Relaxed structures from a DFT study of Au on Al's site in Al7BN8 (Cm)

They can include metastable forms and reference structures, such as a clean host or a free molecule. Learned potentials proposed many of the starting structures, and made any amorphous part.

A periodic cell (Al104AuB15N120, charge -1, atomic moments summing to 0.7 μB), relaxed in r2SCAN with forces of up to 0.18 eV/Å left:
240
Lattice="9.7746 -9.1373 5.2844 -9.7746 -9.1373 -5.2844 4.8652 -9.1373 -10.5552" pbc="T T T"
Al 0.056 -22.854 -13.142
Al 0.058 -19.798 -13.134
N -1.852 -19.699 -13.06
Al 0.066 -16.792 -13.109
Al -4.838 -16.741 -13.101
Al 0.046 -13.697 -13.137
N -1.814 -16.988 -12.754
N 0.812 -21.33 -12.29
N 0.665 -18.303 -12.254
N -4.247 -15.223 -12.257
Al -2.404 -15.236 -12.266
N 0.802 -15.232 -12.292
B -2.426 -18.295 -12.187
N 2.97 -21.317 -10.68
N 2.966 -15.229 -10.679
N -1.916 -12.172 -10.671
N 3.104 -24.345 -10.553
N -1.918 -18.323 -10.59
Al -0.017 -12.18 -10.56
Al 0.116 -21.324 -10.535
Al -0.02 -18.291 -10.543
N 3.13 -18.274 -10.53
Al -4.901 -15.223 -10.545
N -1.771 -15.212 -10.516
Al 0.101 -15.228 -10.536
N 3.13 -12.18 -10.539
Al 2.478 -16.785 -9.651
Al 2.483 -13.669 -9.653
Al 2.491 -10.688 -9.652
N 5.267 -25.888 -9.62
Al 2.481 -22.869 -9.645
N 5.477 -22.805 -9.637
N 0.61 -19.784 -9.627
Al 2.487 -19.766 -9.646
N 5.486 -19.816 -9.632
N 0.597 -16.779 -9.641
N -4.283 -16.726 -9.632
Al -2.4 -16.72 -9.64
N 5.486 -16.722 -9.636
N -4.286 -13.721 -9.631
Al -2.406 -13.727 -9.64
N 0.603 -13.678 -9.642
N 5.484 -13.731 -9.635
N 0.609 -10.684 -9.642
N 5.493 -10.628 -9.629
Al 4.951 -22.858 -7.857
Al 0.067 -19.814 -7.854
Al 4.951 -19.786 -7.853
Al 9.831 -19.809 -7.854
Al 4.95 -16.763 -7.858
Al 0.063 -16.739 -7.862
Al 9.833 -16.741 -7.858
Al -4.822 -13.687 -7.854
Al 0.064 -13.712 -7.865
Al 4.951 -13.692 -7.859
Al -4.832 -10.661 -7.854
Al 4.959 -10.666 -7.851
Al 0.069 -10.645 -7.866
N 3.03 -22.969 -7.8
N 7.911 -22.686 -7.776
N 7.916 -19.911 -7.792
N 3.033 -19.674 -7.803
N 3.031 -16.878 -7.81
N -1.853 -16.623 -7.795
N 7.917 -16.628 -7.799
N -1.853 -13.824 -7.796
N 7.915 -13.84 -7.795
N 3.032 -13.578 -7.812
N -6.746 -10.791 -7.83
N 3.035 -10.778 -7.808
N -1.844 -10.534 -7.807
N 3.012 -7.483 -7.776
N 0.655 -21.323 -6.989
Al 2.496 -21.323 -6.983
N 5.697 -21.318 -7.01
B 7.332 -21.314 -6.988
N 10.421 -21.321 -6.992
N 0.814 -18.274 -7.02
B 2.447 -18.277 -7.004
N 5.536 -18.272 -6.994
Al 7.378 -18.27 -6.977
N 10.583 -18.274 -7.016
N -4.068 -15.225 -7.016
B -2.437 -15.225 -6.998
N 0.652 -15.226 -7.004
Al 2.493 -15.228 -6.999
N 5.701 -15.229 -7.018
B 7.333 -15.231 -6.998
N 10.417 -15.229 -6.998
B -7.319 -12.174 -7.002
N -4.234 -12.174 -6.994
Al -2.393 -12.174 -6.985
N 0.818 -12.178 -7.025
B 2.45 -12.173 -7.014
N 5.538 -12.185 -6.991
Al 7.38 -12.193 -6.975
N -4.043 -9.131 -7.03
B -2.428 -9.132 -7.011
N 0.656 -9.139 -6.993
Al 2.495 -9.139 -6.975
N 5.693 -9.147 -6.983
N 2.976 -18.276 -5.414
N 12.743 -18.277 -5.408
N -1.912 -15.225 -5.401
N 7.87 -15.235 -5.4
N -6.8 -12.196 -5.401
N 2.975 -12.17 -5.426
N -1.902 -9.134 -5.405
N 2.972 -6.087 -5.391
N 3.131 -21.321 -5.259
Al 5.007 -21.314 -5.253
Al 0.124 -18.273 -5.261
Al 4.876 -18.274 -5.277
N 8.024 -18.271 -5.254
Al 9.904 -18.271 -5.254
Al -0.013 -15.226 -5.288
N 3.133 -15.225 -5.28
Al 5.01 -15.229 -5.263
Al 9.772 -15.232 -5.276
Al -4.903 -12.167 -5.277
N -1.749 -12.178 -5.263
Al 0.124 -12.174 -5.269
Al 4.874 -12.185 -5.279
N -6.56 -9.25 -5.341
Al -4.755 -9.153 -5.27
Al -9.759 -9.144 -5.294
Al -0.005 -9.134 -5.279
Al 0.125 -6.089 -5.253
N 8.014 -12.196 -5.244
N 3.13 -9.137 -5.247
Al 5.007 -9.144 -5.236
N 0.607 -19.821 -4.366
Al 2.49 -19.829 -4.373
N 5.492 -19.767 -4.352
Al 7.373 -19.756 -4.362
Al -2.389 -16.783 -4.37
N 5.501 -16.776 -4.367
Al 7.38 -16.783 -4.367
N 0.609 -16.722 -4.373
Al 2.492 -16.718 -4.387
N 10.397 -16.726 -4.356
Al 12.293 -16.713 -4.361
N -4.275 -13.675 -4.366
Al -2.396 -13.666 -4.375
N 0.607 -13.725 -4.38
Al 2.487 -13.721 -4.415
N 5.503 -13.683 -4.369
Al 7.38 -13.688 -4.364
N 10.375 -13.733 -4.35
Al -2.38 -10.691 -4.365
Al -7.258 -10.591 -4.367
N 0.616 -10.632 -4.361
Al 2.497 -10.63 -4.363
N -4.266 -7.593 -4.357
Al -2.384 -7.582 -4.366
N 0.612 -7.638 -4.356
Al 2.493 -7.643 -4.363
N 0.611 -4.541 -4.354
Al 2.493 -4.533 -4.361
N -4.245 -10.693 -4.348
N 5.485 -10.699 -4.341
Al 7.367 -10.726 -4.326
Au -7.144 -7.293 -4.167
Al 0.079 -16.756 -2.589
Al 9.857 -16.763 -2.579
Al 4.955 -16.743 -2.589
N 3.042 -16.618 -2.568
N 3.04 -13.778 -2.609
Al 0.069 -13.681 -2.599
Al 4.955 -13.713 -2.595
Al 9.841 -13.693 -2.572
Al 0.082 -10.669 -2.581
Al 4.95 -10.651 -2.567
Al 0.074 -7.599 -2.578
Al 4.957 -7.623 -2.572
Al 0.071 -4.576 -2.577
N -1.841 -16.874 -2.53
N 7.941 -16.873 -2.527
N -1.846 -13.574 -2.534
N 7.926 -13.581 -2.516
N -1.83 -10.787 -2.521
N 7.923 -10.797 -2.495
N 3.037 -10.524 -2.516
N 3.039 -7.734 -2.519
N -1.842 -7.492 -2.519
N -1.847 -4.695 -2.523
N 3.038 -4.445 -2.52
N 0.81 -15.21 -1.77
B 2.463 -15.163 -1.8
N 0.668 -18.265 -1.725
Al 2.515 -18.254 -1.696
Al -2.384 -15.224 -1.719
N 5.559 -15.229 -1.74
Al 7.393 -15.232 -1.708
N 10.587 -15.225 -1.726
B 12.217 -15.229 -1.707
B -2.426 -12.184 -1.722
N 0.665 -12.181 -1.718
Al 2.506 -12.179 -1.707
N 5.707 -12.187 -1.729
B 7.339 -12.189 -1.705
Al -2.369 -9.147 -1.701
N 0.826 -9.133 -1.736
B 2.457 -9.131 -1.716
N 5.544 -9.137 -1.71
Al 7.385 -9.137 -1.699
B -2.433 -6.092 -1.72
N 0.662 -6.088 -1.715
Al 2.503 -6.087 -1.7
Al -2.378 -3.043 -1.707
N 0.822 -3.041 -1.737
N 3.02 -15.006 -0.378
N 7.864 -12.189 -0.108
N 2.984 -9.13 -0.117
Al 0.123 -15.201 -0.002
Al 4.883 -15.227 -0.028
N 8.023 -15.229 0.024
Al 0.004 -12.175 -0.001
N 3.135 -12.161 0.027
Al 5.006 -12.186 0.027
Al 9.764 -12.185 0.009
Al 0.138 -9.133 0.023
Al 4.883 -9.138 0.005
N 8.022 -9.138 0.026
Al 0.001 -6.088 0
N 3.14 -6.091 0.025
Al 5.015 -6.088 0.025
Al 0.147 -3.038 0.025
Al 2.497 -13.683 0.909
N 5.493 -13.737 0.923
Al 7.375 -13.745 0.918
Al 2.501 -10.684 0.919
N 5.505 -10.635 0.923
Al 7.385 -10.628 0.917
Al 2.502 -7.578 0.914
N 5.505 -7.639 0.919
Al 2.501 -4.598 0.913
Al 9.857 -10.642 2.702
N 7.935 -10.535 2.758
B 7.351 -9.135 3.559

A periodic cell (Al104AuB15N120, charge +1, atomic moments summing to 0.8 μB), relaxed in r2SCAN with forces of up to 0.10 eV/Å left:
240
Lattice="9.7746 -9.1373 5.2844 -9.7746 -9.1373 -5.2844 4.8652 -9.1373 -10.5552" pbc="T T T"
Al 0.055 -22.875 -13.141
Al 0.06 -19.827 -13.129
N -1.858 -19.741 -13.058
Al -4.838 -16.771 -13.102
Al 0.117 -16.83 -13.091
N -1.794 -17.112 -12.788
N 0.816 -21.352 -12.294
N 0.862 -15.299 -12.277
N -4.23 -15.25 -12.254
B -2.426 -18.391 -12.21
N 0.682 -18.343 -12.25
Al -2.409 -15.423 -12.205
N 2.975 -21.336 -10.683
N 2.978 -15.248 -10.672
N -1.956 -12.128 -10.703
N -1.915 -18.34 -10.604
Al -0.026 -12.204 -10.594
N 3.096 -12.199 -10.561
N 3.119 -24.371 -10.546
Al 0.122 -21.343 -10.536
Al -0.014 -18.316 -10.542
N 3.136 -18.295 -10.528
Al 0.126 -15.252 -10.539
Al -4.909 -15.241 -10.543
N -1.757 -15.225 -10.517
N 5.501 -22.82 -9.652
Al 2.482 -19.785 -9.651
Al 2.483 -16.805 -9.651
N 0.581 -13.688 -9.657
Al 2.473 -13.688 -9.658
N 0.585 -10.709 -9.665
Al 2.472 -10.709 -9.661
N 5.325 -25.899 -9.626
Al 2.495 -22.883 -9.641
N 0.612 -19.804 -9.627
N 5.483 -19.834 -9.635
N 0.598 -16.802 -9.64
N -4.276 -16.739 -9.638
Al -2.392 -16.747 -9.622
N 5.49 -16.735 -9.637
N -4.293 -13.732 -9.638
Al -2.423 -13.742 -9.646
N 5.481 -13.732 -9.644
N 5.47 -10.639 -9.634
N 8.083 -23.571 -8.277
Al 4.999 -22.872 -7.86
Al 9.826 -19.852 -7.85
Al 0.067 -19.828 -7.856
Al 4.913 -19.758 -7.877
Al 0.063 -16.755 -7.861
Al 4.937 -16.761 -7.866
Al 9.837 -16.756 -7.862
Al -4.825 -13.695 -7.851
Al 0.056 -13.724 -7.871
Al 4.939 -13.706 -7.868
Al 0.07 -10.66 -7.871
Al 4.934 -10.692 -7.855
N 3.073 -22.967 -7.795
N 3.024 -19.684 -7.803
N 3.023 -16.892 -7.809
N -1.855 -16.634 -7.792
N 7.92 -16.623 -7.808
N 7.914 -13.854 -7.8
N -1.862 -13.825 -7.813
N 3.021 -13.589 -7.821
N -6.744 -10.763 -7.783
N 3.017 -10.796 -7.819
Al -4.832 -10.665 -7.846
N -1.848 -10.536 -7.791
N 3.026 -7.499 -7.792
N 7.871 -19.922 -7.733
N 10.334 -21.438 -7.056
N 0.663 -21.335 -6.991
Al 2.497 -21.33 -6.979
N 5.726 -21.269 -6.979
N 0.809 -18.289 -7.019
B 2.437 -18.285 -7.004
N 5.53 -18.273 -6.997
N 10.563 -18.309 -7.017
Al 7.363 -18.204 -6.962
N -4.072 -15.233 -7.023
B -2.445 -15.237 -7.001
N 0.645 -15.236 -7.012
Al 2.485 -15.237 -7.006
N 5.7 -15.238 -7.026
B 7.332 -15.227 -7.005
N 10.42 -15.249 -6.994
B -7.328 -12.169 -6.99
N -4.236 -12.18 -6.996
Al -2.396 -12.186 -6.981
N 0.809 -12.192 -7.033
B 2.441 -12.187 -7.017
N 5.529 -12.203 -7.001
Al 7.37 -12.227 -6.97
N 0.655 -9.151 -7.003
Al 2.494 -9.154 -6.982
N 5.691 -9.18 -6.995
N -4.064 -9.131 -7.023
B -2.429 -9.133 -6.996
B 7.178 -20.898 -6.762
N 2.968 -18.287 -5.415
N 12.726 -18.291 -5.405
N -1.918 -15.232 -5.41
N 7.868 -15.238 -5.405
N -6.797 -12.157 -5.396
N 2.972 -12.181 -5.433
N -1.906 -9.145 -5.403
N 2.974 -6.094 -5.391
Al 0.111 -18.286 -5.265
Al 4.862 -18.274 -5.281
Al 9.891 -18.28 -5.254
Al -0.019 -15.235 -5.296
N 3.129 -15.236 -5.287
Al 5.006 -15.234 -5.273
Al 9.768 -15.239 -5.276
Al -4.898 -12.182 -5.278
N -1.756 -12.189 -5.263
Al 0.12 -12.187 -5.275
Al 4.871 -12.197 -5.288
Al -4.729 -9.137 -5.26
Al -0.002 -9.149 -5.285
N 3.134 -9.145 -5.257
Al 0.148 -6.103 -5.263
N 3.116 -21.317 -5.244
Al 4.972 -21.319 -5.214
N 8.01 -18.266 -5.248
N 8.02 -12.21 -5.249
Al 5.01 -9.161 -5.243
N -6.631 -9.116 -5.25
N 0.603 -19.824 -4.353
Al 2.479 -19.82 -4.354
Al -2.399 -16.791 -4.38
N 5.501 -16.784 -4.38
Al 7.379 -16.771 -4.361
N 0.596 -16.734 -4.38
Al 2.475 -16.727 -4.412
N 10.387 -16.738 -4.358
Al 12.27 -16.73 -4.365
N -4.277 -13.683 -4.365
Al -2.396 -13.679 -4.374
N 0.605 -13.736 -4.388
Al 2.483 -13.732 -4.425
N 5.506 -13.691 -4.383
Al 7.381 -13.693 -4.367
N 10.392 -13.749 -4.35
N -4.271 -10.687 -4.357
Al -2.386 -10.703 -4.367
N 5.487 -10.712 -4.352
N 0.614 -10.646 -4.368
Al 2.495 -10.638 -4.377
N 0.618 -7.653 -4.363
Al 2.496 -7.659 -4.364
N -4.252 -7.586 -4.356
Al -2.355 -7.588 -4.365
N 0.607 -4.55 -4.357
Al 2.484 -4.539 -4.355
N 5.485 -19.766 -4.345
Al 7.361 -19.714 -4.309
Al 7.369 -10.743 -4.331
Al -7.294 -10.605 -4.333
Au -6.976 -7.298 -4.17
Al -4.756 -4.749 -2.695
Al 0.053 -16.772 -2.603
Al 9.855 -16.771 -2.579
Al 4.955 -16.747 -2.612
N 3.034 -16.636 -2.592
N 3.048 -13.795 -2.616
Al 0.074 -13.698 -2.61
Al 4.967 -13.719 -2.614
Al 9.848 -13.702 -2.577
Al 0.086 -10.687 -2.59
Al 4.956 -10.658 -2.579
Al 0.09 -7.618 -2.582
Al 4.957 -7.635 -2.574
Al 0.076 -4.589 -2.576
N -1.862 -16.898 -2.533
N 7.939 -16.889 -2.525
N -1.841 -13.596 -2.533
N 7.936 -13.588 -2.523
N -1.827 -10.813 -2.529
N 7.926 -10.806 -2.504
N 3.041 -10.532 -2.527
N 3.041 -7.744 -2.518
N -1.823 -7.522 -2.52
N -1.839 -4.726 -2.531
N 3.036 -4.435 -2.515
B 2.467 -15.23 -1.856
N 0.813 -15.237 -1.785
N 5.579 -15.242 -1.777
N 0.645 -18.274 -1.723
Al 2.479 -18.229 -1.702
Al -2.382 -15.241 -1.718
Al 7.411 -15.239 -1.719
N 10.608 -15.233 -1.737
B 12.233 -15.234 -1.708
B -2.422 -12.206 -1.729
N 0.675 -12.199 -1.724
Al 2.515 -12.182 -1.731
N 5.714 -12.193 -1.748
B 7.348 -12.191 -1.718
Al -2.351 -9.178 -1.7
N 0.831 -9.152 -1.74
Al 7.382 -9.153 -1.699
B 2.457 -9.147 -1.723
N 5.542 -9.148 -1.713
B -2.4 -6.135 -1.709
N 0.665 -6.102 -1.717
Al 2.504 -6.091 -1.704
Al -2.423 -3.096 -1.73
N 0.819 -3.047 -1.737
N 3.053 -15.09 -0.451
Al 4.948 -15.216 -0.068
N 7.881 -12.181 -0.123
N 2.98 -9.146 -0.111
Al 0.124 -15.216 -0.024
N 8.048 -15.249 0.008
Al -0.001 -12.187 -0.016
N 3.153 -12.174 0.022
Al 5.039 -12.195 0.007
Al 9.774 -12.185 0.006
Al 0.142 -9.142 0.015
Al 4.878 -9.146 0.001
N 8.01 -9.15 0.027
Al 0.007 -6.1 0.001
N 3.138 -6.086 0.021
Al 5.015 -6.095 0.022
Al 0.119 -3.051 0.014
Al -0.01 -0.023 -0.013
Al 2.494 -13.726 0.741
N 5.584 -13.742 0.847
Al 7.439 -13.746 0.888
Al 2.486 -10.7 0.91
N 5.479 -10.647 0.928
Al 7.373 -10.64 0.913
Al 2.503 -7.579 0.905
N 5.496 -7.648 0.915
Al 2.497 -4.593 0.912
Al 9.83 -10.659 2.706
N 7.901 -10.566 2.762
B 7.333 -9.159 3.553

A periodic cell (Al41AuB6N48), relaxed in r2SCAN with forces of up to 0.28 eV/Å left:
96
Lattice="9.7657 0 0.0055 4.8829 -9.1373 0.0027 -0.0177 0 -10.5579" pbc="T T T"
Al 5.058 -0.022 -10.551
N 12.87 -6.081 -10.545
N 8.034 -3.028 -10.55
Al 9.909 -3.033 -10.538
Al 2.486 -4.596 -9.65
Al 7.361 -4.515 -9.675
N 5.321 -7.57 -9.604
N 10.355 -7.579 -9.626
Al 12.271 -7.569 -9.631
N 10.369 -4.597 -9.646
N 5.488 -4.531 -9.643
N 5.531 -1.56 -9.625
Al 7.399 -1.555 -9.643
Al 2.509 -1.473 -9.638
N 10.39 -1.48 -9.629
Au 7.507 -7.365 -9.485
Al 4.954 -4.599 -7.863
Al 9.838 -4.577 -7.865
Al 4.96 -1.541 -7.858
Al 9.849 -1.547 -7.852
Al 9.873 -7.674 -7.815
Al 4.931 -7.62 -7.807
N 12.779 -7.509 -7.775
N 3.035 -4.724 -7.805
N 7.925 -4.483 -7.824
N 7.932 -1.674 -7.799
N 3.045 -1.44 -7.786
N 7.945 -7.892 -7.532
N 5.536 -6.104 -6.982
Al 7.369 -6.118 -6.97
N 10.583 -6.11 -7.015
B 12.217 -6.106 -6.99
Al 2.504 -3.078 -6.986
N 5.716 -3.067 -7.019
B 7.341 -3.051 -7
N 10.429 -3.067 -7.001
N 0.818 -0.028 -6.993
N 5.562 -0.049 -6.976
Al 7.396 -0.035 -6.969
B 2.464 -0.069 -6.906
N 12.749 -6.11 -5.396
N 7.871 -3.053 -5.423
Al 4.881 -6.102 -5.267
N 8.025 -6.1 -5.255
Al 9.899 -6.105 -5.256
N 3.142 -3.066 -5.262
Al 5.015 -3.055 -5.263
Al 9.771 -3.057 -5.285
N 2.987 -0.059 -5.337
Al 4.887 -0.033 -5.261
Al 0.133 -0.023 -5.243
N 8.028 -0.017 -5.248
N 10.39 -7.657 -4.37
Al 12.268 -7.662 -4.368
N 5.506 -7.604 -4.364
Al 7.387 -7.602 -4.374
Al 2.505 -4.552 -4.377
N 5.501 -4.599 -4.369
Al 7.378 -4.596 -4.404
N 10.394 -4.553 -4.374
Al 7.392 -1.506 -4.362
Al 2.496 -1.597 -4.344
N 10.382 -1.571 -4.343
N 5.514 -1.522 -4.348
Al 4.972 -7.621 -2.585
Al 9.849 -7.607 -2.596
N 7.936 -7.484 -2.555
N 7.935 -4.653 -2.593
Al 9.853 -4.57 -2.603
Al 4.963 -4.545 -2.593
Al 4.964 -1.533 -2.572
Al 9.857 -1.507 -2.563
N 12.824 -7.741 -2.528
N 3.053 -4.443 -2.537
N 3.046 -1.668 -2.522
N 7.943 -1.389 -2.521
N 10.629 -9.13 -1.752
N 5.706 -6.077 -1.771
N 10.453 -6.09 -1.756
B 7.351 -6.036 -1.82
N 5.568 -9.124 -1.709
Al 7.411 -9.121 -1.705
B 12.243 -9.13 -1.741
Al 12.289 -6.09 -1.722
B 2.47 -3.042 -1.718
N 5.558 -3.042 -1.715
Al 7.399 -3.035 -1.716
N 10.604 -3.046 -1.738
N 7.897 -5.923 -0.368
N 12.762 -9.124 -0.11
Al 9.806 -6.077 -0.05
N 2.993 -3.054 -0.119
N 3.259 -0.118 -0.058
Al 4.909 -9.129 0.002
Al 5 -6.045 -0.016
Al 4.891 -3.032 -0.002

A periodic cell (Al41AuB6N48, charge +2), relaxed in HSE06 with forces of up to 0.16 eV/Å left:
96
Lattice="9.7657 0 0.0055 4.8829 -9.1373 0.0027 -0.0177 0 -10.5579" pbc="T T T"
Al 9.97 -9.124 -10.551
Al 4.885 -9.124 -10.476
N 8.029 -9.108 -10.519
N 12.923 -6.096 -10.525
N 8.023 -3 -10.513
Al 9.915 -3.013 -10.527
N 12.815 -9.086 -10.269
Al 7.355 -4.561 -9.814
Al 2.56 -4.56 -9.656
N 10.469 -4.569 -9.702
N 5.618 -7.56 -9.59
N 10.235 -7.53 -9.609
N 5.497 -4.512 -9.642
Al 2.475 -1.472 -9.592
N 5.484 -1.523 -9.619
Al 7.373 -1.543 -9.553
N 10.384 -1.491 -9.588
Al 12.26 -7.521 -9.541
Au 7.724 -7.335 -9.476
N 8.103 -5.374 -8.338
Al 9.891 -4.739 -7.965
Al 4.905 -1.504 -7.855
Al 9.863 -7.651 -7.751
Al 4.978 -7.623 -7.797
N 3.074 -4.702 -7.791
Al 4.995 -4.585 -7.846
Al 9.819 -1.589 -7.826
N 3.003 -1.467 -7.753
N 12.822 -7.431 -7.73
N 7.873 -1.688 -7.685
N 7.944 -7.986 -7.526
Al 12.277 -9.087 -6.961
N 5.551 -6.097 -6.962
N 10.656 -6.134 -6.986
N 10.332 -3.17 -7.037
Al 2.442 -3.114 -6.975
N 5.729 -3.002 -6.97
N 0.793 -0.061 -6.989
N 5.564 -0.038 -6.972
Al 7.361 -6.275 -6.935
B 12.261 -6.097 -6.95
B 2.443 -0.131 -6.925
B 7.175 -2.632 -6.738
N 12.749 -6.068 -5.371
N 7.815 -2.989 -5.41
Al 4.868 -6.086 -5.252
N 8.015 -6.069 -5.258
Al 9.895 -6.075 -5.257
Al 9.743 -3.054 -5.293
N 2.956 -0.054 -5.346
Al 4.853 -0.015 -5.262
N 12.884 -9.121 -5.239
N 3.08 -3.045 -5.245
Al 4.94 -3.043 -5.224
Al 0.111 -0.008 -5.239
N 5.486 -7.594 -4.355
Al 7.365 -7.592 -4.381
N 10.36 -7.637 -4.378
Al 12.236 -7.615 -4.402
N 5.472 -4.577 -4.36
Al 7.338 -4.579 -4.395
N 10.363 -4.53 -4.367
Al 2.476 -4.53 -4.342
Al 2.453 -1.572 -4.326
N 10.336 -1.561 -4.341
N 5.475 -1.504 -4.342
Al 7.346 -1.448 -4.348
Al 4.943 -7.624 -2.583
Al 9.812 -7.564 -2.616
N 7.903 -7.468 -2.566
N 7.913 -4.62 -2.59
Al 4.948 -4.527 -2.581
Al 9.836 -4.54 -2.599
Al 4.918 -1.532 -2.576
Al 9.837 -1.478 -2.554
N 12.771 -7.768 -2.545
N 3.036 -4.413 -2.501
N 3.012 -1.62 -2.477
N 7.891 -1.311 -2.52
B 12.131 -9.101 -2.058
B 7.337 -6.068 -1.858
N 10.61 -9.107 -1.784
N 5.689 -6.076 -1.779
N 10.455 -6.074 -1.774
N 5.513 -9.107 -1.664
Al 7.347 -9.077 -1.695
Al 12.283 -6.081 -1.702
B 2.451 -3.01 -1.7
N 5.548 -3.018 -1.71
Al 7.381 -2.996 -1.696
N 10.582 -3.015 -1.73
N 7.913 -5.944 -0.447
Al 9.817 -5.994 -0.083
N 3.003 -2.987 -0.127
Al 5.052 -6.051 -0.012
Al 4.888 -3.007 0

A periodic cell (Al41AuB6N48), relaxed in HSE06 with forces of up to 0.18 eV/Å left:
96
Lattice="9.7657 0 0.0055 4.8829 -9.1373 0.0027 -0.0177 0 -10.5579" pbc="T T T"
Al 4.858 -3.016 -10.553
N 8.039 -9.06 -10.486
Al 9.933 -9.089 -10.512
Al 14.613 -9.126 -10.543
Al 4.986 -6.092 -10.549
N 8.016 -3.018 -10.518
Al 9.905 -3.031 -10.532
Al 7.356 -4.578 -9.815
Al 2.53 -4.554 -9.661
N 10.446 -4.573 -9.693
N 5.197 -7.626 -9.617
N 10.486 -7.565 -9.62
Al 12.393 -7.55 -9.635
N 5.493 -4.524 -9.647
N 5.475 -1.531 -9.615
Al 7.344 -1.543 -9.639
N 10.346 -1.482 -9.613
Al 2.465 -1.414 -9.613
Au 7.688 -7.23 -9.416
N 8.081 -5.291 -8.279
Al 9.871 -4.734 -7.96
Al 4.998 -4.597 -7.857
Al 4.898 -1.496 -7.859
Al 9.888 -7.653 -7.837
Al 4.942 -7.626 -7.838
N 3.072 -4.704 -7.793
Al 9.829 -1.567 -7.838
N 2.996 -1.463 -7.763
N 12.796 -7.467 -7.724
N 7.874 -1.64 -7.73
N 7.974 -7.971 -7.522
N 5.546 -6.109 -6.966
N 10.643 -6.133 -6.986
B 12.236 -6.127 -6.962
N 10.333 -3.155 -7.046
Al 2.443 -3.109 -6.985
N 5.73 -2.992 -6.975
N 0.803 -0.05 -6.985
N 5.552 -0.037 -6.965
Al 12.256 -9.072 -6.929
Al 7.364 -6.287 -6.931
B 2.452 -0.1 -6.925
B 7.175 -2.607 -6.765
N 12.745 -6.085 -5.361
N 7.818 -2.967 -5.432
Al 4.866 -6.094 -5.26
Al 9.899 -6.091 -5.257
N 3.088 -3.045 -5.254
Al 9.747 -3.048 -5.302
N 2.96 -0.054 -5.331
Al 4.856 -0.008 -5.259
N 12.892 -9.123 -5.214
N 8.017 -6.07 -5.248
Al 4.952 -3.035 -5.221
Al 0.122 -0.005 -5.237
N 5.495 -7.59 -4.352
Al 7.374 -7.591 -4.363
N 10.372 -7.643 -4.361
N 5.474 -4.578 -4.364
Al 7.343 -4.573 -4.405
Al 2.477 -4.533 -4.351
N 10.36 -4.53 -4.373
Al 12.253 -7.631 -4.333
Al 2.467 -1.572 -4.315
N 10.35 -1.567 -4.349
N 5.48 -1.5 -4.328
Al 7.355 -1.435 -4.295
Al 4.958 -7.617 -2.569
Al 9.84 -7.592 -2.586
N 7.923 -7.472 -2.559
N 7.918 -4.624 -2.606
Al 9.834 -4.556 -2.593
Al 4.957 -4.537 -2.572
Al 9.844 -1.496 -2.559
N 12.809 -7.737 -2.5
N 3.044 -4.4 -2.522
N 3.024 -1.624 -2.477
Al 4.939 -1.515 -2.547
N 7.925 -1.369 -2.495
N 5.712 -6.075 -1.763
B 7.353 -6.069 -1.829
N 10.454 -6.076 -1.771
N 5.552 -9.123 -1.701
Al 7.386 -9.068 -1.653
N 10.59 -9.119 -1.73
B 12.218 -9.123 -1.691
Al 12.28 -6.062 -1.717
B 2.458 -3.002 -1.702
N 5.553 -3.027 -1.703
Al 7.393 -3.02 -1.704
N 10.594 -3.027 -1.733
N 7.951 -5.937 -0.435
N 2.988 -2.973 -0.12
N 7.843 -0.018 -0.134
Al 9.848 -6.075 -0.037
N 12.901 -6.024 -0.009
